Ta3Nb8 [C2/m], Hf-on-Ta substitution (site 1 of 2), with 16.7% hafnium | optB86b-vdW | DOS near EF (about ±0.4 eV) 1.429 states/eV per atom
Fe3Ga [Pm-3n], Si-on-Ga substitution, site fraction 1/8 | r2SCAN meta-GGA | DOS near EF (about ±0.4 eV) 0.507 states/eV per atom | spin polarization around the Fermi energy -21.95 % | cell spin magnetic moment 58.28 μB | highest spin moment of any atom 2.570 μB
TaNb5C3 [R3], neutral Ta vacancy, 36-atom supercell | r2SCAN meta-GGA | DOS near EF (about ±0.4 eV) 0.487 states/eV per atom
MAX-phase Mo2GaC, Sn-on-Ga substitution, site fraction 1/8 | MS0 | DOS near EF (about ±0.4 eV) 0.567 states/eV per atom
MgNi3 [P-4m2], Pd-on-Ni substitution (12-fold site), with 11.1% palladium | HISS | DOS near EF (about ±0.4 eV) 0.434 states/eV per atom
Ba2AgZn4Al3 [P-4m2], Cd-on-Ag substitution, site fraction 1/4 | r2SCAN meta-GGA | DOS near EF (about ±0.4 eV) 0.495 states/eV per atom
Sr5Tl3 [Fmmm], neutral Sr vacancy (site 1 of 3), 32-atom cell | AM05 | DOS near EF (about ±0.4 eV) 1.070 states/eV per atom
SrMg3Ag2 [P6/mmm], neutral interstitial N atom, 36-atom supercell | r2SCAN meta-GGA | DOS near EF (about ±0.4 eV) 0.451 states/eV per atom
AuCu7Sn8 [P-3m1], neutral Sn vacancy (site 3 of 4), 48-atom supercell | TM | DOS near EF (about ±0.4 eV) 0.345 states/eV per atom
SrMg2Rh2 [I4/mmm] | optB88-vdW | DOS near EF (about ±0.4 eV) 0.554 states/eV per atom
ZrNi8Zn3 [P3m1], neutral Ni vacancy (site 1 of 4), 36-atom supercell | TASK | DOS near EF (about ±0.4 eV) 0.899 states/eV per atom
Ti8AlS9 [R3m], dopants close together | r2SCAN meta-GGA | DOS near EF (about ±0.4 eV) 0.346 states/eV per atom | energy of the pair relative to the two isolated defects -0.002 eV
MgYZn4 [P6/mmm] | r2SCAN-L | DOS near EF (about ±0.4 eV) 0.470 states/eV per atom
BaCaPtAl [R3m], Sr-on-Ba substitution, site fraction 1/7 | MS1 | DOS near EF (about ±0.4 eV) 0.856 states/eV per atom
Sc4AgZn2In [R-3m] | DFT-LDA | DOS near EF (about ±0.4 eV) 0.915 states/eV per atom
Y3Sc2 [R-3m], neutral Y-on-Sc antisite, 35-atom supercell | r2SCAN+SOC | DOS near EF (about ±0.4 eV) 1.612 states/eV per atom
LaCu4Ga6 [P-6m2], neutral Cu vacancy (9-fold site), 33-atom supercell | HSE06 hybrid DFT | DOS near EF (about ±0.4 eV) 0.281 states/eV per atom
L12 AuAg3 [Pm-3m] | r2SCAN meta-GGA | DOS near EF (about ±0.4 eV) 0.258 states/eV per atom
Y10Ga3Bi3 [P-62m], Zr substituting for Y (next to 3 Bi, 2 Ga and 10 Y), 1 in 20 | GGA-PBEsol | DOS near EF (about ±0.4 eV) 0.792 states/eV per atom
Zr5SeS3 [Cm] | r2SCAN meta-GGA | DOS near EF (about ±0.4 eV) 0.609 states/eV per atom | energy relative to the composition-weighted average of Zr5Se4 and Zr5S4 in their I4/m forms 0.766 meV/atom
AuCu [Pmma], neutral Au vacancy, 32-atom supercell | BEEF-vdW | DOS near EF (about ±0.4 eV) 0.285 states/eV per atom
ScPd [Pm-3m], Cd-on-Pd substitution, site fraction 1/16 | r2SCAN meta-GGA | DOS near EF (about ±0.4 eV) 0.653 states/eV per atom
YB4 [P4/mbm], Br-on-B substitution (site 2 of 3), with 3.12% bromine | TPSS | DOS near EF (about ±0.4 eV) 0.160 states/eV per atom
ScZrP2 [R-3m], neutral Zr vacancy, 52-atom cell | optB88-vdW | DOS near EF (about ±0.4 eV) 0.312 states/eV per atom